Task: estimate the HSE06 hybrid DFT result for MgPd$_{6}$Ga$_{8}$ (R$\bar{3}$) (remark: doubtful: it includes the strain energy of another functional's geometry).
Answer: enthalpy of formation -0.7 eV/atom

Task: estimate the GGA-PBEsol result for a (001) film of TiPd$_{2}$ (about 9 Å thick, with Co for the outermost Pd).
Answer: avg. NN distance r$_{NN}$ 2.567 Å, distance between the outermost atomic planes 6.728 Å and distance from a substituent to the closest unsubstituted atom of the slab 2.559 Å

Task: estimate the vdW-DF2 result for Ge on the Ga site in LaGaOSe$_{2}$ (Pca2$_{1}$) (1 in 8).
Answer: calculated max. energy gap near E$_{F}$ 1.002 eV and calculated energy separation between the highest filled and lowest empty states 0.027 eV

Q: What does HSE06 hybrid DFT give for Sc$_{3}$Hf$_{3}$MnTeSe (P$\bar{6}$)?
A: The calculated band-gap energy is 0.0 eV.

Q: What does HSE06 hybrid DFT give for Au5Cu3Sn8 (P3m1)?
A: The density of states N(E) averaged over approximately E$_{F}$ ± 0.4 eV is 0.293 states/eV per atom.

Q: What does GGA-PBEsol give for Bi$_{3}$As$_{5}$Te$_{6}$ (Pm)?
A: The enthalpy of formation is 0.0 eV/atom.

Task: estimate the r2SCAN+rVV10 result for a neutral Se vacancy in Pb$_{4}$S$_{3}$Se (P2/m) (32-atom cell).
Answer: average outward displacement of the defect's nearest neighbors -0.126 Å and maximum host-atom displacement 0.159 Å

Q: What does GGA-PBEsol give for a (001) film of Ir$_{2}$RhAl$_{8}$ (about 11 Å thick (on the ordered crystal's own axes), with Ti for the outermost Al)?
A: The density of states N(E) averaged over approximately E$_{F}$ ± 0.2 eV is 0.779 states/eV per atom, the spin polarisation of the electronic states near the Fermi level is 19.74 % and the maximum atom-resolved spin moment is 0.585 μ_B.